Computed values

## zirconium aluminum sulfide (Zr3AlS) in Cmcm
r2SCAN+SOC results
formation energy from the elements: -1.00 eV atom⁻¹

## Au2CdSiTe4 in I-42m
HSE06 results
conduction-band effective mass: 0.04 mₑ